{"formula": "H interstitial near the amorphous ZrO₂/amorphous Al₂O₃ interface", "case": "1.9 Å into the amorphous ZrO2 from interface 2, bonded to 1 O at charge +1, bonded to 2 Zr at charge -1", "xc": "TASK", "remark": "one site in one model; the same calculation in HSE06 missed its lab check", "transition level above valence band of amorphous ZrO2 (+1/-1) [eV]": 3.39}